Relaxed structures from a DFT study of an ordered monolayer of the thiol C11H25NS (R-SH → RS* + ½ H2, R = 11-aminoundecyl) on bare Cu(100)

They can include metastable forms, forms that only their symmetry keeps from distorting, and reference structures, such as a clean host or a free molecule. Many lattices were held, and may come from another functional. Learned potentials proposed many of the starting structures, and made any amorphous part.

A slab (22 C, 24 Cu, 48 H, 2 N and 2 S atoms), relaxed in rev-vdW-DF2 with the first 12 atoms held:
98
Lattice="2.5175 7.5525 0 -5.035 0 0 0 0 42" pbc="T T F"
Cu -3.776 1.259 1
Cu -1.259 1.259 1
Cu -1.259 3.776 1
Cu 1.259 3.776 1
Cu -1.259 6.294 1
Cu 1.259 6.294 1
Cu -2.518 0 2.78
Cu 0 0 2.78
Cu -2.518 2.518 2.78
Cu 0 2.518 2.78
Cu -2.517 5.035 2.78
Cu 0 5.035 2.78
Cu -1.263 1.262 4.625
Cu -3.76 3.787 4.646
Cu -1.255 3.779 4.596
Cu -1.268 6.295 4.63
Cu 1.255 6.272 4.636
Cu -3.785 1.252 4.668
Cu -2.593 0.027 6.464
Cu -0.002 0.021 6.484
Cu -2.535 2.483 6.463
Cu 0.06 2.486 6.457
Cu -2.508 5.049 6.499
Cu 0.02 5.05 6.452
S -1.173 3.719 7.933
S 1.188 6.787 8.149
H -0.959 1.288 9.373
C -1.365 0.308 9.665
H -3.359 1.139 9.704
C -0.788 4.045 9.722
H -0.085 4.895 9.711
H -2.573 5.197 10.043
H -0.258 3.157 10.106
H -0.753 7.014 10.246
C -2.748 0.434 10.299
H -2.744 3.486 10.435
H 1.86 7.389 10.367
C -2.05 4.344 10.512
C -2.65 0.877 11.765
H -2.071 1.816 11.836
H 0.466 1.867 11.985
C -1.764 4.645 11.985
H -1.095 5.523 12.067
H -4.601 0.139 12.344
H -2.056 0.125 12.321
H 1.441 5.74 12.336
H -1.205 3.802 12.438
C -3.994 1.055 12.472
H 1.324 4.014 12.67
C -3.043 4.889 12.782
C -3.848 1.35 13.967
H -3.228 2.255 14.11
H -0.702 2.371 14.25
C -2.807 5.157 14.267
H -3.281 0.525 14.443
H -2.163 6.049 14.389
H -0.776 0.631 14.531
H 0.367 6.201 14.617
C -0.144 1.524 14.697
H -2.237 4.315 14.706
H 0.281 4.462 14.894
C 0.929 5.348 15.046
C 0.016 1.757 16.2
H 0.652 2.647 16.371
H -1.859 2.791 16.505
C 1.127 5.576 16.543
H -4.464 0.907 16.643
H 1.764 6.466 16.703
H -1.951 1.048 16.761
C -1.31 1.932 16.939
H -0.746 6.602 16.862
H -3.345 4.724 16.973
H -0.829 4.859 17.116
C -0.191 5.746 17.295
C -1.14 2.146 18.443
H -0.475 3.012 18.62
H -2.981 3.25 18.768
C -0.03 5.958 18.8
H -0.62 1.271 18.88
H -3.133 1.504 19.001
H 0.624 6.83 18.987
H -1.893 7.036 19.071
C -2.46 2.365 19.179
H 0.491 5.088 19.246
H -2.024 5.292 19.315
C -1.369 6.163 19.505
C -2.272 2.554 20.68
H -1.565 3.385 20.858
C -1.241 6.368 21.01
H -1.797 1.639 21.097
H -4.236 2.153 21.169
H -0.601 7.245 21.212
N -3.552 2.901 21.326
H -0.716 5.49 21.446
H 1.86 5.805 21.438
N -2.567 6.616 21.603
H -3.43 2.967 22.34
H -2.491 6.721 22.618

A slab (22 C, 24 Cu, 48 H, 2 N and 2 S atoms), relaxed in rev-vdW-DF2 with the first 12 atoms held:
98
Lattice="5.035 0 0 0 7.5525 0 0 0 42" pbc="T T F"
Cu 1.259 1.259 1
Cu 3.776 1.259 1
Cu 1.259 3.776 1
Cu 3.776 3.776 1
Cu 1.259 6.294 1
Cu 3.776 6.294 1
Cu 0 0 2.78
Cu 2.518 0 2.78
Cu 0 2.518 2.78
Cu 2.518 2.518 2.78
Cu 0 5.035 2.78
Cu 2.518 5.035 2.78
Cu 1.248 1.266 4.57
Cu 3.791 1.271 4.645
Cu 1.255 3.781 4.63
Cu 3.769 3.754 4.618
Cu 1.268 6.276 4.647
Cu 3.777 6.31 4.63
Cu 2.495 2.525 6.408
Cu 0.018 5.046 6.424
Cu 2.558 7.524 6.434
Cu 5.027 7.534 6.437
Cu 4.996 2.574 6.543
Cu 2.506 5.054 6.501
S 1.349 1.217 7.926
S 3.826 4.311 8.224
H 4.282 6.585 8.952
C 4.436 5.598 9.422
H 0.49 5.436 9.519
H 3.019 1.395 9.632
C 1.928 1.234 9.692
H 1.735 0.222 10.085
H 1.462 3.297 10.094
H 0.159 2.17 10.516
C 1.257 2.306 10.538
H 2.657 5.671 10.643
C 3.745 5.511 10.774
H 3.863 4.493 11.191
H 4.205 0.004 11.325
C 4.309 6.541 11.755
H 0.362 6.369 11.875
C 1.767 2.251 11.982
H 2.867 2.388 11.981
H 1.586 1.24 12.396
H 1.314 4.305 12.506
H 0.034 3.152 12.918
C 1.134 3.289 12.909
H 2.554 6.68 13.012
C 3.641 6.499 13.127
H 3.738 5.481 13.552
H 4.117 0.983 13.691
C 4.22 7.515 14.11
H 0.274 7.338 14.219
C 1.664 3.207 14.342
H 2.764 3.346 14.331
H 1.491 2.186 14.736
H 1.216 5.249 14.908
H 4.972 4.091 15.303
C 1.037 4.227 15.294
H 2.471 0.084 15.373
C 3.56 7.458 15.484
H 3.659 6.434 15.895
H 4.03 1.934 16.086
C 4.13 0.906 16.488
H 0.182 0.727 16.61
C 1.568 4.123 16.725
H 2.669 4.254 16.715
H 1.387 3.1 17.109
H 1.138 6.164 17.306
H 2.355 0.995 17.712
H 4.884 5.014 17.696
C 0.951 5.141 17.686
C 3.441 0.816 17.847
H 3.53 7.332 18.229
H 3.909 2.822 18.528
C 3.975 1.782 18.903
H 0.015 1.582 19.078
C 1.487 5.021 19.113
H 2.592 5.112 19.094
H 1.272 4.008 19.503
H 1.145 7.083 19.702
H 2.137 1.901 20.037
H 4.847 5.981 20.096
C 0.918 6.067 20.073
C 3.202 1.653 20.212
H 3.213 0.595 20.538
H 3.785 3.573 21.015
C 3.716 2.519 21.355
C 1.457 5.913 21.492
H 2.565 5.935 21.463
H 4.748 2.207 21.617
H 1.181 4.914 21.883
H 0.002 7.183 22.227
N 1.009 7.028 22.351
H 2.346 1.511 22.538
N 2.777 2.443 22.488
H 1.138 6.789 23.338
H 3.249 2.626 23.375

A slab (22 C, 24 Cu, 48 H, 2 N and 2 S atoms), relaxed in rev-vdW-DF2 with the first 12 atoms held:
98
Lattice="2.5175 7.5525 0 -5.035 0 0 0 0 42" pbc="T T F"
Cu -3.776 1.259 1
Cu -1.259 1.259 1
Cu -1.259 3.776 1
Cu 1.259 3.776 1
Cu -1.259 6.294 1
Cu 1.259 6.294 1
Cu -2.518 0 2.78
Cu 0 0 2.78
Cu -2.518 2.518 2.78
Cu 0 2.518 2.78
Cu -2.517 5.035 2.78
Cu 0 5.035 2.78
Cu -3.732 1.263 4.646
Cu -1.226 1.259 4.592
Cu -1.274 3.771 4.621
Cu -1.267 6.306 4.641
Cu 1.23 3.77 4.654
Cu 1.234 6.283 4.655
Cu 0.091 2.562 6.448
Cu -2.406 7.497 6.445
Cu -2.483 2.529 6.501
Cu -2.701 5.012 6.457
Cu -0.131 5.096 6.54
Cu 0.058 7.545 6.483
S -1.086 1.248 7.925
S -1.513 4.515 8.28
H -2.604 6.522 9.153
C -2.089 5.66 9.603
C -1.129 1.562 9.757
H 0.447 3.046 9.755
H -1.991 2.234 9.891
H -0.397 6.913 10.011
H -1.354 0.592 10.228
H -2.838 5.074 10.166
H -4.081 1.447 10.347
C 0.127 2.179 10.362
C -0.944 6.093 10.509
H -0.22 5.265 10.619
C -0.192 2.613 11.801
H -1.038 3.327 11.769
H -2.258 7.248 11.8
C -1.431 6.518 11.895
H 1.321 4.147 12.063
H -2.462 0.479 12.289
H -0.565 1.737 12.369
H -1.868 5.636 12.403
H -3.225 2.55 12.647
C 0.953 3.247 12.593
H 0.526 6.412 12.817
C -0.331 7.113 12.77
H -0.38 4.289 13.94
C 0.507 3.629 14.009
H -4.212 0.541 14.131
C -0.8 7.443 14.185
H -3.146 5.257 14.369
H -1.938 1.515 14.543
H 0.16 2.716 14.534
H -1.131 6.513 14.687
H -2.556 3.681 14.913
C -3.462 4.316 14.862
C -2.249 0.573 15.036
H 1.174 7.489 15.072
H 0.164 5.233 16.225
C 1.089 4.626 16.281
H -3.641 1.48 16.42
C -2.714 0.876 16.46
H -2.654 6.322 16.661
H -1.42 2.572 16.809
H 0.802 3.681 16.783
H -0.473 7.482 16.963
C -2.916 5.359 17.142
H -1.978 4.771 17.173
H -0.729 1.023 17.306
C -1.668 1.609 17.298
H 0.691 6.184 18.543
C 1.642 5.62 18.572
C -2.114 1.872 18.737
H -3.075 2.42 18.725
H -2.185 7.377 18.96
H -0.928 3.649 19.069
H 1.409 4.656 19.065
H -2.318 0.906 19.239
H -1.402 5.856 19.401
C -2.373 6.384 19.415
H -0.109 2.152 19.524
C -1.09 2.664 19.548
C -2.805 6.573 20.866
H 1.248 7.09 20.897
C -1.5 2.878 21.003
H -2.531 3.292 21.038
H -4.158 0.673 21.295
H -2.967 5.584 21.33
H -0.571 4.686 21.4
H -1.542 1.899 21.513
N -1.748 7.261 21.627
N -0.506 3.708 21.705
H -2.006 7.33 22.615
H -0.697 3.717 22.709

A slab (22 C, 28 Cu, 48 H, 2 N and 2 S atoms), relaxed in rev-vdW-DF2 with the first 14 atoms held:
102
Lattice="-7.5525 2.5175 0 -2.5175 -5.035 0 0 0 42" pbc="T T F"
Cu -3.776 -3.776 1
Cu -8.811 -1.259 1
Cu -6.294 -1.259 1
Cu -3.776 -1.259 1
Cu -1.259 -1.259 1
Cu -6.294 1.259 1
Cu -3.776 1.259 1
Cu -7.553 -2.517 2.78
Cu -5.035 -2.518 2.78
Cu -2.518 -2.518 2.78
Cu -7.553 0 2.78
Cu -5.035 0 2.78
Cu -2.518 0 2.78
Cu 0 0 2.78
Cu -3.78 -3.767 4.603
Cu -8.82 -1.259 4.628
Cu -6.274 -1.28 4.605
Cu -6.283 1.272 4.64
Cu -1.273 -1.266 4.651
Cu -3.781 -1.249 4.678
Cu -3.777 1.253 4.673
Cu -7.599 0.04 6.412
Cu -7.573 -2.532 6.47
Cu -5.017 -2.527 6.526
Cu -2.499 -2.501 6.481
Cu -5.029 0.037 6.499
Cu -2.537 -0.033 6.501
Cu -7.513 2.469 6.451
S -3.745 -3.831 7.991
S -6.454 -1.147 7.957
H -6.922 1.417 9.447
H -8.078 -0.801 9.684
C -6.977 -0.729 9.684
H -5.329 -3.653 9.789
C -4.225 -3.629 9.781
H -4.055 -1.481 9.792
H -5.402 0.71 10.015
C -6.502 0.647 10.124
H -3.852 -4.521 10.312
H -2.583 -2.321 10.294
H -6.578 -1.52 10.34
C -3.686 -2.339 10.386
H -9.232 -1.953 11.506
C -6.905 0.922 11.575
H -8.01 0.911 11.654
H -5.192 -2.242 11.949
C -4.089 -2.182 11.858
H -3.978 -0.02 11.882
C -8.888 -2.797 12.135
H -7.781 -2.793 12.067
H -6.552 0.09 12.216
H -3.696 -3.037 12.443
H -2.5 -0.822 12.424
C -3.606 -0.872 12.484
H -1.529 -2.926 13.571
C -9.309 -2.564 13.585
H -0.345 -0.039 13.645
C -4.04 -0.694 13.941
H -6.394 -3.568 13.958
H -5.147 -0.726 14
H -7.656 -1.283 14.142
C -8.763 -1.272 14.188
H -6.465 1.612 14.203
H -3.683 -1.553 14.541
H -2.43 0.629 14.527
C -3.537 0.608 14.569
H -1.41 -1.42 15.639
C -9.207 -1.054 15.634
H -2.762 -3.556 15.675
H -6.282 -2.072 16.022
C -3.987 0.808 16.017
H -5.095 0.806 16.062
H -8.897 -1.921 16.248
H -7.551 0.207 16.218
C -8.659 0.229 16.255
C -5.974 -2.936 16.643
H -4.866 -2.947 16.608
H -3.661 -0.057 16.628
C -1.559 -2.072 17.699
H -2.665 -2.015 17.727
H -1.24 0.072 17.718
H -7.534 -2.673 18.122
C -6.428 -2.715 18.087
H -6.157 -0.564 18.094
C -0.964 -0.813 18.327
H -8.835 -0.436 18.309
H -7.412 1.649 18.298
H -6.143 -3.587 18.706
H -4.745 -1.464 18.656
C -5.85 -1.439 18.7
H -3.433 -3.619 19.826
C -1.406 -0.586 19.769
H -2.511 -0.478 19.805
C -6.269 -1.215 20.15
H -7.38 -1.217 20.212
H -6.047 0.84 20.245
N -3.202 -4.473 20.344
H -1.154 -1.477 20.372
N -5.647 0.006 20.686
H -5.923 -2.068 20.761
H -3.5 -4.31 21.309
H -5.839 0.096 21.686

A slab (22 C, 28 Cu, 48 H, 2 N and 2 S atoms), relaxed in rev-vdW-DF2 with the first 14 atoms held:
102
Lattice="-7.5525 2.5175 0 -2.5175 -5.035 0 0 0 42" pbc="T T F"
Cu -3.776 -3.776 1
Cu -8.811 -1.259 1
Cu -6.294 -1.259 1
Cu -3.776 -1.259 1
Cu -1.259 -1.259 1
Cu -6.294 1.259 1
Cu -3.776 1.259 1
Cu -7.553 -2.517 2.78
Cu -5.035 -2.518 2.78
Cu -2.518 -2.518 2.78
Cu -7.553 0 2.78
Cu -5.035 0 2.78
Cu -2.518 0 2.78
Cu 0 0 2.78
Cu -3.792 -3.768 4.622
Cu -8.812 -1.285 4.643
Cu -6.297 -1.262 4.592
Cu -1.238 -1.252 4.627
Cu -3.775 -1.239 4.643
Cu -3.786 1.242 4.664
Cu -6.29 1.267 4.684
Cu -2.518 -2.509 6.352
Cu -7.599 0.019 6.443
Cu -7.571 -2.562 6.491
Cu -10.041 -2.517 6.545
Cu -5.006 -2.541 6.46
Cu -5.014 -0.002 6.502
Cu -2.522 0.002 6.495
S -6.289 -1.315 7.955
S -1.268 0.373 8.383
H -1.552 -2.034 8.63
C -1.705 -1.169 9.305
H -2.788 -1.109 9.511
H -3.752 1.206 9.497
H -4.771 -1.796 9.733
C -5.871 -1.725 9.72
C -6.49 -3.022 10.22
H -7.591 -2.926 10.274
H -6.178 -0.857 10.325
H -7.4 1.097 10.379
C -0.932 -1.367 10.6
H -8.787 -0.991 10.62
C -1.405 -2.647 11.295
H -1.074 -0.494 11.266
H -2.504 -2.596 11.429
H -4.801 -3.453 11.489
H -3.726 -0.474 11.52
C -5.902 -3.372 11.593
C -3.92 0.371 12.207
H -6.081 -2.535 12.295
H -5.021 0.435 12.31
H -7.207 -0.459 12.535
H -8.638 -2.534 12.636
C -8.308 -0.395 12.651
C -8.825 -1.675 13.308
H -8.488 0.466 13.324
H -2.375 -4.127 13.409
H -3.615 -2.074 13.525
H -2.198 0.012 13.467
C -3.3 0.068 13.573
C -3.812 -1.224 14.207
H -4.915 -1.17 14.308
H -3.492 0.916 14.259
H -7.108 -2.02 14.579
C -8.21 -1.955 14.678
H -6.023 0.939 14.657
C -6.215 1.799 15.328
H -8.401 -1.097 15.351
H -7.316 1.861 15.431
H -3.513 -3.657 15.518
H -2.094 -1.57 15.48
C -3.197 -1.517 15.576
C -3.715 -2.811 16.203
H -4.819 -2.754 16.29
H -3.398 -0.669 16.258
H -4.489 1.462 16.582
H -5.938 -0.61 16.692
C -5.59 1.527 16.696
H -8.29 -2.643 17.362
C -6.1 0.252 17.369
H -2.014 -3.157 17.504
H -0.879 -0.235 17.503
H -7.193 0.324 17.53
C -3.118 -3.115 17.578
C -3.642 -4.424 18.171
H -2.231 0.65 18.218
H -3.337 -2.282 18.271
H -4.316 -0.066 18.56
H -5.69 -2.157 18.701
C -5.412 -0.015 18.706
C -5.869 -1.302 19.378
H -5.6 0.837 19.389
H -9.548 -2.232 19.527
C -3.101 -4.72 19.565
H -6.965 -1.248 19.55
N -1.058 -0.997 20.037
H -2.084 -1.024 20.063
H -3.367 -3.876 20.236
N -5.088 -1.538 20.607
H -5.354 -2.428 21.037
H -0.745 -1.168 20.996
H -5.299 -0.809 21.296

A slab (22 C, 28 Cu, 48 H, 2 N and 2 S atoms), relaxed in rev-vdW-DF2 with the first 14 atoms held:
102
Lattice="-7.5525 2.5175 0 -2.5175 -5.035 0 0 0 42" pbc="T T F"
Cu -3.776 -3.776 1
Cu -8.811 -1.259 1
Cu -6.294 -1.259 1
Cu -3.776 -1.259 1
Cu -1.259 -1.259 1
Cu -6.294 1.259 1
Cu -3.776 1.259 1
Cu -7.553 -2.517 2.78
Cu -5.035 -2.518 2.78
Cu -2.518 -2.518 2.78
Cu -7.553 0 2.78
Cu -5.035 0 2.78
Cu -2.518 0 2.78
Cu 0 0 2.78
Cu -3.783 -3.789 4.645
Cu -8.811 -1.263 4.589
Cu -3.755 -1.261 4.638
Cu -6.279 -1.24 4.626
Cu -3.796 1.26 4.638
Cu -1.264 -1.248 4.651
Cu -6.294 1.252 4.679
Cu -5.032 -2.499 6.367
Cu -7.539 0.008 6.44
Cu -7.518 -2.501 6.464
Cu -2.539 -2.527 6.479
Cu -5.072 0.04 6.547
Cu -2.494 0.017 6.506
Cu -0.014 -0.026 6.461
S -8.771 -1.101 8.048
S -3.764 -0.325 8.363
H -5.83 -2.994 8.803
H -0.875 -1.469 9.079
C -3.499 1.159 9.443
C -8.533 0.041 9.513
H -6.441 -0.455 9.732
H -3.935 -4.298 9.799
H -4.442 1.333 9.99
H -1.927 -2.508 10.076
C -4.853 -4.128 10.395
C -7.335 -0.326 10.371
H -4.342 -2.069 10.825
H -7.512 -1.296 10.873
H -6.821 1.71 10.877
H -2.522 -0.031 10.953
C -4.613 -2.986 11.385
C -7.074 0.772 11.411
H -2.592 -3.61 11.864
H -5.552 -2.752 11.924
H -5.037 0.178 11.855
H -8.008 0.986 11.968
C -3.519 -3.326 12.4
C -5.965 0.429 12.404
H -7.925 -2.56 12.84
H -2.913 -1.29 12.819
H -3.819 -4.23 12.966
H -6.242 -0.489 12.96
C -3.207 -2.198 13.382
C -5.682 1.556 13.398
H -8.734 -0.308 13.825
H -3.648 0.966 13.846
H -4.127 -1.923 13.933
H -6.611 1.806 13.946
C -2.103 -2.555 14.378
C -4.575 1.22 14.397
H -6.522 -1.773 14.837
H -1.504 -0.522 14.815
H -2.394 -3.467 14.936
H -4.853 0.303 14.953
C -6.799 -2.692 15.391
C -1.788 -1.436 15.371
H -4.766 -3.297 15.826
H -7.31 0.461 15.8
H -7.724 -2.44 15.946
H -2.706 -1.173 15.931
C -5.688 -3.04 16.382
C -8.229 0.725 16.359
H -2.576 -4.802 16.793
H -5.082 -1.013 16.826
H -8.513 -0.19 16.915
H -3.451 1.077 16.935
C -5.381 -1.924 17.381
C -0.362 -0.674 17.352
H -3.373 -2.595 17.831
H -5.907 1.176 17.811
H -6.306 -1.65 17.925
H -1.285 -0.392 17.894
C -4.286 -2.294 18.382
C -6.823 1.476 18.357
H -8.713 -1.528 18.723
H -3.656 -0.264 18.749
H -7.127 0.59 18.947
H -4.589 -3.18 18.972
C -9 -2.425 19.32
C -3.938 -1.163 19.345
H -7.074 -2.992 19.804
H -2.007 -1.728 19.813
H -2.344 -4.652 19.894
H -4.831 -0.874 19.927
N -7.971 -2.847 20.277
N -2.901 -1.587 20.292
H -7.819 -2.131 20.99
H -2.746 -0.875 21.009

A slab (11 C, 16 Cu, 24 H, 1 N and 1 S atoms), relaxed in rev-vdW-DF2 with the first 8 atoms held:
53
Lattice="5.035 0 0 0 5.035 0 0 0 42" pbc="T T F"
Cu 1.259 1.259 1
Cu 3.776 1.259 1
Cu 1.259 3.776 1
Cu 3.776 3.776 1
Cu 0 0 2.78
Cu 2.518 0 2.78
Cu 0 2.518 2.78
Cu 2.518 2.518 2.78
Cu 3.776 1.247 4.631
Cu 1.258 3.778 4.622
Cu 3.776 3.787 4.593
Cu 1.258 1.259 4.673
Cu 0.02 2.496 6.448
Cu 2.491 2.496 6.439
Cu 0.03 0.024 6.472
Cu 2.493 0.023 6.477
S 3.764 3.671 7.952
H 0.417 1.66 9.182
H 2.936 2.008 9.474
C 3.682 2.807 9.608
C 5.028 2.239 10.028
H 0.701 3.063 10.233
H 3.293 3.54 10.335
H 1.672 0.212 10.889
H 4.196 0.501 10.999
C 4.89 1.325 11.249
C 1.181 0.739 11.732
H 1.866 1.559 12.021
H 4.414 1.879 12.082
H 2.867 3.74 12.643
H 0.353 3.974 12.604
C 1.007 4.813 12.909
C 2.321 4.26 13.456
H 0.466 0.298 13.724
H 2.973 0.065 13.764
H 3.988 2.219 14.344
H 1.483 2.462 14.323
C 2.137 3.301 14.632
C 3.457 2.745 15.162
H 4.119 3.581 15.458
H 1.602 3.815 15.455
H 0.079 0.675 16
H 2.613 0.962 16.057
C 3.29 1.79 16.344
C 4.619 1.213 16.829
H 0.263 2.041 17.113
H 2.783 2.326 17.171
H 3.754 4.486 17.736
C 4.465 0.253 18.003
N 0.72 4.657 18.33
H 1.427 0.338 18.519
H 4.016 0.806 18.861
H 0.643 4.086 19.175

A slab (11 C, 16 Cu, 24 H, 1 N and 1 S atoms), relaxed in rev-vdW-DF2 with the first 8 atoms held:
53
Lattice="2.5175 5.035 0 -5.035 0 0 0 0 42" pbc="T T F"
Cu -3.776 1.259 1
Cu -1.259 1.259 1
Cu -1.259 3.776 1
Cu 1.259 3.776 1
Cu -2.518 0 2.78
Cu 0 0 2.78
Cu -2.518 2.518 2.78
Cu 0 2.518 2.78
Cu -1.255 1.239 4.645
Cu -1.258 3.786 4.587
Cu 1.256 3.774 4.641
Cu -3.779 1.27 4.679
Cu -2.536 2.497 6.448
Cu -2.491 0.021 6.468
Cu -0.014 0.013 6.485
Cu 0.01 2.493 6.471
S -1.276 3.626 8.022
H 0.443 1.572 9.197
H -2.083 1.764 9.331
C -1.408 2.599 9.581
C -0.051 2.092 10.041
H 0.597 2.949 10.307
H -1.893 3.235 10.339
H -3.302 0.166 10.943
H -0.795 0.26 10.911
C -0.184 1.13 11.225
C -3.876 0.639 11.764
H -0.749 1.617 12.043
H -3.272 1.507 12.093
H -2.113 3.822 12.598
H 0.412 3.717 12.677
C -1.506 4.69 12.926
C -0.175 4.192 13.487
H -4.606 0.133 13.737
H -2.09 0.023 13.824
H -0.932 2.334 14.301
H -3.449 2.242 14.42
C -0.338 3.205 14.644
C 0.99 2.719 15.222
H -0.938 3.677 15.446
H 1.579 3.588 15.57
H -2.336 0.684 16.114
H 0.188 0.89 16.07
C 0.822 1.741 16.384
C -2.882 1.214 16.916
H -2.247 2.071 17.214
H 0.282 2.256 17.201
H -1.192 4.472 17.829
C -3.039 0.273 18.104
N 0.779 4.74 18.492
H -1.066 0.455 18.677
H -3.544 0.825 18.93
H 0.699 4.194 19.353

A slab (11 C, 16 Cu, 24 H, 1 N and 1 S atoms), relaxed in rev-vdW-DF2 with the first 8 atoms held:
53
Lattice="5.035 0 0 0 5.035 0 0 0 42" pbc="T T F"
Cu 1.259 1.259 1
Cu 3.776 1.259 1
Cu 1.259 3.776 1
Cu 3.776 3.776 1
Cu 0 0 2.78
Cu 2.518 0 2.78
Cu 0 2.518 2.78
Cu 2.518 2.518 2.78
Cu 1.27 1.26 4.632
Cu 3.766 1.259 4.595
Cu 3.776 3.78 4.623
Cu 1.258 3.778 4.673
Cu 0.026 2.544 6.439
Cu 2.502 2.545 6.476
Cu 0.018 5.016 6.456
Cu 2.493 5.012 6.467
S 3.894 1.281 7.968
H 0.899 4.653 9.199
H 0.555 2.131 9.448
C 4.789 1.392 9.607
C 0.323 0.051 10.041
H 4.07 1.797 10.339
H 4.533 4.38 10.255
H 2.355 3.419 10.912
H 2.062 0.893 11.002
C 1.238 0.201 11.26
C 1.826 3.914 11.751
H 1.005 3.229 12.041
H 0.685 0.684 12.09
H 3.623 4.745 12.625
H 3.851 2.228 12.667
C 2.783 4.092 12.93
C 3.335 2.777 13.479
H 2.264 4.636 13.744
H 2.494 2.128 13.792
H 0.117 3.594 14.331
H 0.283 1.071 14.415
C 4.299 2.964 14.651
C 4.823 1.648 15.222
H 3.792 3.537 15.455
H 3.967 1.026 15.55
H 1.635 2.418 16.041
H 1.701 4.923 16.178
C 0.764 1.828 16.385
C 1.241 0.504 16.978
H 0.29 2.435 17.181
H 0.377 4.959 17.352
H 3.117 1.251 17.747
H 3.063 3.816 17.969
C 2.242 0.67 18.117
N 2.603 4.396 18.678
H 1.789 1.275 18.921
H 3.268 4.497 19.448
